Simulation summary

Cu$_{2}$ZnO$_{4}$ (C2/c), neutral antisite Zn on the Cu sublattice ($\mathrm{Zn_{Cu}}$), supercell size: 28 atoms by DFT-r2SCAN -> average outward breathing displacement of the defect's nearest neighbours 0.083 Å, max. displacement of host atoms 0.102 Å
LiZrRhPb (F$\bar{4}$3m) by PET-OMat-S (machine-learned potential) -> formation energy -0.51 eV per atom
K2Li2HfSe4 (C2/m) by N12-SX (remark: doubtful) -> hole conductivity effective mass (directional harmonic mean) 0.591 m₀
Ni3Ga7 (Im-3m) by DFT (LDA) -> DOS within ~0.4 eV of E$_{F}$ 0.265 states/eV per atom